* K2Ag2ZrS4 (#21): r²SCAN+rVV10 hole effective mass along the a axis 0.62 m_e, m*_h,∥c 0.68 m_e, effective mass of holes in the b direction 8.9 m_e
* NiPd3S4 (#84): r2SCAN meta-GGA m_h (∥ ab) 1.3 m_e, m*_h,∥c 1.4 m_e